Calculated properties

Crystal; Symmetry; Functional; Remark; Energy of mixing from Ba2ScSbO6 and Sr2ScSbO6 in the Fm-3m structure [meV/atom]
BaSrScSbO6; F-43m; HSE06; doubtful: it includes the strain energy of another functional's geometry; 4.664